Calculated properties

AgAl3As2Se2 (space group P-4m2)
functional: HSE06
computed smallest direct gap: 2.080 eV
hole mass (harmonic mean over directions): 0.390 m_e

LiZr4TiGe4 (space group P4/m)
functional: SevenNet-l3i5 (machine-learned potential)
remark: without LO-TO splitting
highest zone-center phonon frequency: 309 cm⁻¹

ZrTiFe2Ir2Si2 (space group P-4m2)
functional: PET-OMat-S (machine-learned potential)
lowest optical phonon at the zone centre (negative if imaginary): 86.13 cm⁻¹

K5PtAuO2 (space group P4/mmm)
functional: sX-LDA
computed smallest direct gap: 0.790 eV